Q: What does HSE06 + spin-orbit coupling give for electron transport in Sr5As4 (Cmce, No. 64)?
A: The 600 K Seebeck coefficient when doped to 1e+18 carriers per cubic centimeter is -731 uV/K, the 600 K Seebeck coefficient when doped to 1e+19 carriers per cubic centimeter is -533 uV/K, the 600 K Seebeck coefficient when doped to 1e+20 carriers per cubic centimeter is -336 uV/K and the 600 K Seebeck coefficient when doped to 1e+21 carriers per cubic centimeter is -142 uV/K.

Task: estimate the r2SCAN+rVV10 result for ordered MgSn0.5Si0.5As2 (I-4, No. 82) (at 600 K).
Answer: phonon frequency at which cumulative κ_lat reaches 50% of the total 38 cm⁻¹ and phonon frequency at which cumulative κ_lat reaches 90% of the total 98 cm⁻¹